According to r2SCAN shifted to the HSE06 gap, KLu(CO3)2 in C2/c has a threshold energy for direct absorption of 1 per micrometer of 7.03 eV, a calculated blueshift of the absorption onset from the bandgap of 0.59 eV, a threshold energy for direct absorption of 10 per micrometer of 7.80 eV, an α_dir(589 nm) of 0.00 per μm and a theoretical maximum power conversion efficiency of a 0.5 μm thick solar cell from direct absorption of 0.0 %.
At the r²SCAN level, KZn2Ge2 in I4/mmm shows an unscreened intraband plasma energy of 4.58 eV, a minimum unscreened plasma energy over polarizations of 4.04 eV, a position of the lowest plasmon resonance of 12.78 eV, an opaque-surface solar absorptance α_sol of 52 %, a visible light transmittance of a 10 nm film of 20 % and a hyperbolic spectral bandwidth Δ(ħω) of 0.00 eV.
At the r²SCAN level, YScRuIn in P4mm shows a bulk modulus B of 91 GPa.
At the r²SCAN level, Gd2MoO6 in I41/acd shows an electron effective mass of 3.70 m₀.
According to r2SCAN+rVV10, Cs3O in P63/mcm has a V/N of 60.8 Å3/atom.
According to r²SCAN, Y6Fe in Pnma has an EFG Vzz (Fe) of 1.31 ×10²¹ V/m² and a Fe-site field-gradient asymmetry parameter of 0.29.
At the r²SCAN level, Sr3Pt5In6 in Pmmn shows a V/N of 22.5 Å3/atom.
According to r²SCAN, Zn2Pt2O7 in Fd-3m has a wavelength at the reflectance minimum of 560 nm and a R_min at the reflectivity dip of 13 %.